DFT results

Formula; Space group; System; Functional; Remark; Result
YAlGeO5; Pbam; point defect Bi_{Ge}, 1 out of 4; PBEsol; -; "calculated widest gap in the density of states around EF 1.615 eV; calculated gap between the highest occupied and lowest unoccupied levels 0.000 eV"
MgRuCoGe(110) surface; F-43m; 6.3 Å thin film; r2SCAN+rVV10; doubtful: the cells may be in different spin or electronic states, so their differences needn't come from the stated change; density of electronic states g(E) within roughly 0.2 eV on either side of the Fermi level 0.555 states/eV per atom
PbBi2Po4; R-3m; point defect Bi_{i} (q = 0), 28-atom supercell; r2SCAN+rVV10; -; "calculated widest gap in the density of states around EF 0.214 eV; calculated gap between the highest occupied and lowest unoccupied levels 0.000 eV"
La5As4Bi; I4/mmm; (110) surface, 9.3 Å film; HSE06; -; work function 3.8 eV
V7Al; R-3m; point defect Si_{Al}, 1 out of 4; r2SCAN; -; ΔE_sub -0.8 eV
TaRu3Ge2; P4/mmm; -; LDA; doubtful: it includes the strain energy of another functional's geometry; formation energy -0.3 eV/atom
BaCdS2(001) surface; Pnma; 6.9 Å thin film; HISS; -; calculated electronic band gap 3.6 eV
SnBiSbTe4; P2/m; 2D sheet, 1 layer thick; SG4; doubtful; hole effective mass (harmonic mean over directions) 0.389 m₀
Ta2SnO6; C2/m; (110) surface, 3.5 Å film; PBEsol; doubtful: the cell's symmetry or starting geometry may have kept it from a lower structure; VBM depth below vacuum 6.5 eV
Ta2NbSiC4(11-20) surface; P3m1; 8.2 Å thin film; PBEsol; -; work function 4.1 eV
ZrMnRhGe; F-43m; -; PBEsol; -; mean atomic volume 14 A^3/atom
CaMgV4O10; Amm2; -; Hartree-Fock; doubtful: the cell and its end members may not have kept one structure; ΔH_mix relative to MgV2O5 (Cmcm) and CaV2O5 (Cmcm) 21.89 meV per atom